First-principles data

| compound | case | functional | remark | ΔE_ads of the pre-reaction complex (negative when bound) [eV] |
|---|---|---|---|---|
| OH-terminated α-cristobalite SiO₂(101) with 4.9 OH nm⁻² as single silanols | reaction Sn-O-H* + SiH(NMe2)3 → Sn-O-SiH(NMe2)2* + HNMe2 (next cycle's ligand exchange; following O-H* + SnCl4 → O-SnCl3* + HCl and then O-SnCl3* + H2O → O-SnCl2(OH)* + HCl and then O-SnCl2(OH)* + H2O → O-SnCl(OH)2* + HCl and then O-SnCl(OH)2* + H2O → O-Sn(OH)3* + HCl; the grafted Sn is bonded to one O and one OH of the surface), 1.63 nm² cell | HSE06-D3(BJ)//r2SCAN+rVV10 | not checked against measurements; includes a rearrangement of the surface; the starting surface has a lower form | -1.02 |